Simulation summary

When the (110) face of ordered Rb0.8K0.2F (No. 87) (thickness t = 12.4 Å) is calculated with SCAN+rVV10 (remark: doubtful: it includes the strain energy of another functional's geometry), the surface energy is 0.37 J/m^2.